DFT results

| Formula | Symmetry | Method | Remark | Net moment [μB per atom] |
|---|---|---|---|---|
| orthorhombic CaFeO₃ | - | r2SCAN+rVV10 | the magnetic order is undecided | 0.76 |
| molybdenum cobalt phosphide MoCoP | Pnma, no. 62 | DFT (r2SCAN) | - | 0.05 |
| Li2MnAlH6 | P-3m1 | DFT (r2SCAN) | - | 0.00 |
| P4S14 | P1 | r2SCAN+D4 | - | 0.00 |
| silver oxide AgO | P4/mbm, no. 127 | DFT-PBE | - | 0.00 |
| NdIr2Ge2 | I4/mmm | DFT (r2SCAN) | 4f moments left out | 0.00 |
| Rb2FeTiO4 | Fddd | r2SCAN+U | the magnetic order is undecided | 0.00 |
| rubidium telluride Rb₂Te | Fddd, no. 70 | r2SCAN+rVV10 | - | 0.00 |